Calculated properties

formula & case & functional & minimum Ru(ads)-Ru(surf) bond distance [Å] & shortest C–Ru bond length between adsorbate and surface [Å] & shortest N–Ru bond length between adsorbate and surface [Å] & longest Ru-N bond length in the adsorbate [Å] & longest C-N bond length in the adsorbate [Å] & intramolecular C–C bond length of the adsorbed species [Å] \\
\hline
Ru(CH3NC(CH3)NCH2)(Me-amd) adsorbed on Ru(0001) & Me-amd: N,N'-dimethylacetamidinate & rev-vdW-DF2 & 2.50 & 2.17 & 2.09 & 2.14 & 1.48 & 1.51 \\